Simulation summary

With r2SCAN+U, we obtain for Pb5Ti5O14 (P1, no. 1) a bulk modulus of 24.8 GPa.
Calculations on La3CF5 (C2/c) with DFT-r2SCAN yield a number of 2p electrons per fluorine atom in filled states of 5.5 and an occupied F 2p band centre relative to the VBM of -6.31 eV.
With r2SCAN+rVV10 shifted to the HSE06 gap, we obtain for CaSbCl6 (C2/m, no. 12) a long-wavelength limit of the optical refractive index n∞ of 2.37, a high-frequency dielectric constant of 5.61, a refractive index at a wavelength of 589 nm of 1.92, a long-wavelength birefringence of 0.523, a birefringence (λ = 589 nm) of 0.230 and a direct absorption onset at α = 1 μm⁻¹ of 0.96 eV.
With DFT-r2SCAN, we obtain for Ir2PdGa3 (P4/mmm, no. 123) a L* of 76, a redness (a*) of 3, a CIELAB b* of 9 and a metric chroma C*ab of 9.
Calculations on LaYNiCu (Amm2, no. 38) with DFT-r2SCAN yield a La 5d projected DOS at the Fermi level (states/eV per La atom) of 1.09, a La 4f projected DOS at the Fermi level (states/eV per La atom) of 0.13, an Y 4d projected DOS at the Fermi level (states/eV per Y atom) of 1.17, a Ni 3d projected DOS at the Fermi level (states/eV per Ni atom) of 0.29 and a Cu 3d projected DOS at the Fermi level (states/eV per Cu atom) of 0.089.
With DFT-r2SCAN, we obtain for Sc6VBi2 (P-62m, no. 189) a cell volume per atom of 23.9 Å³ per atom.
Calculations on SrHfSiO5 (C2/c, no. 15) with DFT-r2SCAN yield a cell volume per atom of 13.4 Å³ per atom.
With r2SCAN+rVV10, we obtain for Cs2TaI5Cl (I4mm, no. 107) a magnetization M of 0.00 Bohr magnetons per atom.
Calculations on Ca2LaPd (Pnma, no. 62) with DFT-r2SCAN yield a magnitude of the La quadrupole coupling constant of 17.4 MHz, a highest La NQR frequency of 3.66 MHz, a main component Vzz of the EFG tensor at Pd of -10.1 ×10²¹ V/m², an asymmetry parameter η of the Pd EFG tensor of 0.68, a magnitude of the Pd quadrupole coupling constant of 161 MHz and a highest Pd NQR frequency of 44.8 MHz.
Calculations on K3PuF6 (P21/c, no. 14) with r2SCAN+U yield an average Bader volume of K of 20.2 Å^3, an average Bader volume of Pu of 19.3 Å^3 and an average Bader volume of F of 18.6 Å^3.
With DFT-r2SCAN, we obtain for Pt5InGa (P4/mmm, no. 123) a L* of 81, a redness (a*) of -1, a CIELAB b* of -2 and a metric chroma C*ab of 2.
Calculations on TiCu2Au (Fm-3m, no. 225) with DFT-r2SCAN yield a theoretical energy gap including spin-orbit interaction of 0.00 eV.
Calculations on C22H24CuN6O10 (P-1, no. 2) with r2SCAN+rVV10 yield an average Bader volume of N of 13.4 Å^3, an average Bader volume of H of 4.7 Å^3, an average Bader volume of Cu of 9.8 Å^3, an average Bader volume of C of 9.1 Å^3 and an average Bader volume of O of 17.0 Å^3.
With r2SCAN+U+rVV10, we obtain for NiSbO2I (P21/m, no. 11) an electron mass in a direction 17° away from the perpendicular to the b–c plane of 4.6 m0, an electron effective mass at 17° from the c axis of 13 m0 and a conduction-band effective mass along b of 18 m0.
With DFT-r2SCAN, we obtain for KSbTeO6 (P312, no. 149) a magnitude of the Sb quadrupole coupling constant of 65.7 MHz, a highest Sb NQR frequency of 19.7 MHz, a main component Vzz of the EFG tensor at Te of 3.63 ×10²¹ V/m², an asymmetry parameter η of the Te EFG tensor of 0.00, a main component Vzz of the EFG tensor at O of 11.0 ×10²¹ V/m² and an asymmetry parameter η of the O EFG tensor of 0.86.
With DFT-r2SCAN, we obtain for CaCoNiAs2 (I-4m2, no. 119) an interband ε2 at 0.5 eV of 34, an interband ε2 at 0.75 eV of 32, an interband ε2 at 1 eV of 28, an interband ε2 at 1.25 eV of 23, an interband ε2 at 1.5 eV of 20 and an interband ε2 at 2 eV of 14.
Calculations on ruthenium-99 Mössbauer spectra of Y2MoRu5B2 (P4/mbm, no. 127) with DFT-r2SCAN yield an average isomer shift relative to Ru metal of -0.15 mm/s.
With r2SCAN+U, we obtain for Cu2Cr2O7 (Fdd2, no. 43) an E_f of -1.40 eV per atom.
Calculations on Ca2Bi4Sb (I4/mmm, no. 139) with r2SCAN+rVV10 yield a magnitude of the Bi quadrupole coupling constant of 701 MHz, a highest Bi NQR frequency of 108 MHz, a main component Vzz of the EFG tensor at Sb of 15.3 ×10²¹ V/m², an asymmetry parameter η of the Sb EFG tensor of 0.00, a magnitude of the Sb quadrupole coupling constant of 201 MHz and a highest Sb NQR frequency of 60.4 MHz.
With DFT-r2SCAN, we obtain for BaYMnS4 (P-1) a C24 of 13.1 GPa, a C25 of 1.1 GPa, a C26 of -1.1 GPa, a C34 of -0.3 GPa, a C35 of -0.3 GPa and a C36 of -0.7 GPa.
Calculations on TlCaPuBr6 (P-31c, no. 163) with r2SCAN+U yield a minimum plutonium–bromine bond distance d_min of 2.89 Å, a minimum calcium–bromine bond distance d_min of 2.90 Å and a minimum thallium–bromine bond distance d_min of 3.34 Å.
With DFT-HSE06, we obtain for PuP2IO8 (C2/m, no. 12) a theoretical bandgap energy of 1.56 eV.
Calculations on MnSb2F12 (P-1, no. 2) with r2SCAN+U+rVV10 yield a C24 of -4.3 GPa, a C25 of -2.6 GPa, a C26 of 0.1 GPa, a C34 of 0.5 GPa, a C35 of 0.4 GPa and a C36 of -0.9 GPa.
With DFT-r2SCAN, we obtain for moissanite-6H (SiC) a Pugh's ductility index (B/G) of 1.12, a speed of longitudinal sound waves of 12.4 km s⁻¹, a shear wave velocity of 7.93 km s⁻¹, a mean sound speed of 8.72 km s⁻¹, a T_Debye of 1192 K and a minimum lattice thermal conductivity of 3.3 W/(m K). When it is measured, the longitudinal speed of sound is 13260 m/s (6H, 300 K) and the Debye temperature is 1200 K (6H, 300 K). When SiC (phase not stated) is measured, the transverse speed of sound is 7.27 km/s.
Calculations on C15H26O3S (P1, no. 1) with r2SCAN+rVV10 yield a hydrostatic pressure coefficient of the energy gap of 24.9 meV/GPa, a theoretical V(dE_g/dV) of -0.29 eV, a theoretical hydrostatic deformation potential of the lowest direct gap (dE/d ln V) of -0.18 eV and a bulk modulus of 11.5 GPa.
With DFT-r2SCAN, we obtain for Ca2Rh3IrGa4 (P-4m2, no. 115) an optical absorption per unit volume of a small spherical particle in water between 400 and 700 nm of 20 μm²/μm³ and an optical absorption per unit volume of a small spherical particle in water between 700 and 1350 nm of 5.0 μm²/μm³.
With r2SCAN+rVV10, we obtain for LaFeP (P4/nmm) a modulus of rigidity (G) of 39.6 GPa, a Young's modulus of 91.4 GPa, a negative ratio of transverse to axial strain of 0.15, a ρ_calc of 6.12 g/cm3, a bulk modulus of 36.2 GPa and a Ranganathan–Ostoja-Starzewski anisotropy index of 3.4.
Calculations on MgNpS3 (P21/m) with DFT-r2SCAN yield a minimum magnesium–sulfur bond distance d_min of 2.55 Å and a minimum neptunium–sulfur bond distance d_min of 2.75 Å.
With r2SCAN+SOC, we obtain for Pd(IO3)2 (Pbca, no. 61) a spin splitting ΔEVB of 0.00 meV, a valence-band spin-splitting constant of 0.00 eV Å, a conduction-band spin splitting of 0.00 meV and a conduction-band spin-splitting coefficient α of 0.00 eV Å.
With DFT-r2SCAN, we obtain for GaAl2Ge (R3m, no. 160) a Ga 4s projected DOS at the Fermi level (states/eV per Ga atom) of 0.052, a Ga 4p projected DOS at the Fermi level (states/eV per Ga atom) of 0.23, an Al 3p projected DOS at the Fermi level (states/eV per Al atom) of 0.13, a Ge 4s projected DOS at the Fermi level (states/eV per Ge atom) of 0.027 and a Ge 4p projected DOS at the Fermi level (states/eV per Ge atom) of 0.18.
Calculations on K2C2 (I41/acd, no. 142) with DFT-r2SCAN yield a main component Vzz of the EFG tensor at K of -1.12 ×10²¹ V/m², an asymmetry parameter η of the K EFG tensor of 0.51, a magnitude of the K quadrupole coupling constant of 1.64 MHz, a highest K NQR frequency of 0.854 MHz, a main component Vzz of the EFG tensor at C of -6.61 ×10²¹ V/m² and an asymmetry parameter η of the C EFG tensor of 0.02.
Calculations on BaCuBr5 (C2/c, no. 15) with r2SCAN+rVV10 shifted to the HSE06 gap yield a principal refractive index at 589 nm (axis inclined 32° to c) of 1.87, a refractive index for 589 nm light polarised at an angle of 56° to the a-axis of 1.85 and a refractive index at 589 nm for light polarized along b of 3.57.